formula  space group  system  theory  result
monoclinic Mn3ZnS2Te2  Pm, #6  applied [001]–[010] shear of +1.2%  HLE16  largest spin moment on one atom 4.574 μB
rhombohedral Ge2MnSe4  R-3m, #166  at 2 gigapascals  DFT-LDA  density of states within about 0.2 eV of the Fermi level 0.474 states/eV per atom; spin polarisation near the Fermi level 25.41 %; largest spin moment on one atom 3.433 μB